Simulation summary

1. InGaZnO4 in the amorphous phase, O atom (neighbours Ga at 1.88 Å (which has 4 O), Zn at 2.02 Å (3 O), Zn at 2.06 Å (5 O), In at 2.34 Å (3 O); 2.62 Å from the defect) at an O vacancy (charge 0; the missing O was bonded to 1 In, 1 Ga and 1 Zn; nearest metals In at 1.6 Å, Ga at 1.6 Å, Zn at 2.7 Å, Zn at 3.1 Å and Ga at 3.4 Å): r2SCAN with a full core hole (remark: such values missed their lab check; a learned potential made the glass) shift of the onset of the O K-edge absorption (relative to the same atom without the defect) 0.31 eV, shift of the centroid of the O K-edge absorption (relative to the same atom without the defect) -0.26 eV
2. Mo5Si3 [I4/mcm], randomly distributed substitutional Si on Mo sites, 10% of Mo sites, equivalent to 6.2 per 100 total lattice sites: r2SCAN on PBEsol geometries density of states at the Fermi level 0.56 states/(eV atom)
3. interstitial H in a stack of amorphous HfO2 between Pt(111) electrodes, 1.9 Å from the electrode's outer plane at interface 1, 9.9×10¹³ per cm²: DFT (r2SCAN) (remark: one site in one model) number of Bader electrons that the electrode gains from the defect 0.45, length of the H atom's shortest bond, to O 0.990 Å, Bader charge of the H atom 0.56 e
4. wurtzite AlN with Be on 16.7% of the cation sites and Si on 16.7% of the cation sites, stress-free, one quasi-random Al32Be8Si8N48 cell, single domain: hybrid DFT (HSE06) (remark: not checked against measurements) piezoelectric constant e33 1.31 C/m², piezoelectric constant e31 -0.39 C/m², piezoelectric constant e15 -0.19 C/m², piezoelectric constant e31,f of a clamped film -0.75 C/m²